| Crystal | Space group | Functional | Result |
|---|---|---|---|
| monoclinic C6H10S2 | P21/c | r2SCAN+rVV10 shifted to the HSE06 gap | photon energy hν at the 1 per micron onset of direct absorption 4.53 eV; theoretical offset of the absorption onset above the band gap 0.01 eV; photon energy hν at the 10 per micron onset of direct absorption 4.72 eV; α_direct at λ = 589 nm 0.00 per μm; theoretical maximum power conversion efficiency of a 0.5 μm thick solar cell from direct absorption 0.0 % |
| Ca4Cd3In | I4/mmm | r2SCAN meta-GGA | D(E_F) 0.54 per eV per atom |
| monoclinic Ca2GePt6 | C2/m | r2SCAN meta-GGA | unsigned quadrupole coupling constant (QCC) of Ge 40.7 MHz; highest-frequency Ge NQR line 6.76 MHz |
| orthorhombic MoV | Imma | r2SCAN meta-GGA | unscreened intraband plasma energy 6.56 eV; smallest principal value of unscreened ħω_p 5.85 eV; lowest plasmon energy 11.11 eV; plasmonic figure of merit −ε′/ε″ at 633 nm 0.04; solar absorptivity of the opaque material 33 %; visible transmittance T_vis at a film thickness of 10 nm 14 % |
| trigonal F6PuRbTl | P-31c | r2SCAN+U | average volume per atom 21 Å3/atom |
| orthorhombic Gd2Ni2Sn | Cmmm | r2SCAN meta-GGA | Gd 5d orbital occupancy per atom 2.3; normalized first moment of the occupied Gd 5d projected density of states about E_F -2.36 eV; Gd 4f orbital occupancy per atom 7.1; normalized first moment of the occupied Gd 4f projected density of states about E_F -5.13 eV; Ni 3d orbital occupancy per atom 8.9; normalized first moment of the occupied Ni 3d projected density of states about E_F -1.87 eV |
| cubic MgScZn2 | Fm-3m | r2SCAN meta-GGA | average volume per atom 17 Å3/atom |
| monoclinic Ba2MnO6Ta | C2/c | HSE06 hybrid DFT | theoretical direct band gap 2.67 eV; theoretical electronic band gap E_g with SOC included 2.67 eV |
| tetragonal Br4FFr5 | I4 | r2SCAN+rVV10 | average Bader charge of Fr 0.85 e; average Bader charge of Br -0.84 e; average Bader charge of F -0.90 e |
| NiIr | C2/m | r2SCAN meta-GGA | shear modulus 143 GPa; E-modulus 370 GPa; Poisson coefficient 0.29; density 16.7 g/cm3; bulk modulus B 295 GPa; universal anisotropy index A^U 0.63 |
| hexagonal Al4CoU | P-62m | r2SCAN meta-GGA | largest spin magnetic moment in an atom-centered sphere 2.04 μ_B |
| MgZr(BO3)2 | R-3 | r2SCAN meta-GGA | shear modulus 82.3 GPa; E-modulus 209 GPa; Poisson coefficient 0.27; density 3.91 g/cm3; bulk modulus B 145 GPa; universal anisotropy index A^U 0.77 |